Q: What does DFT (PBEsol) give for Sn4AgAu15 [P4/mmm] (using the Pd15AgSn4 cell parameters)?
A: The DOS within ~0.4 eV of EF is 0.317 states/eV per atom.

Q: What does SOGGA give for ordered Cd0.6Hg0.4Se0.6Te0.4 [R3m] (4 GPa)?
A: The DOS within ~0.2 eV of EF is 0.357 states/eV per atom.

Task: estimate the HSE06 hybrid DFT result for ε-tricobalt nitride (-0.5% (11-20) biaxial strain).
Answer: calculated electronic band gap 0.00 eV

Q: What does SevenNet-0 (machine-learned potential) give for CuV2Ge [Ama2]?
A: The cell volume per atom is 13.4 A^3/atom.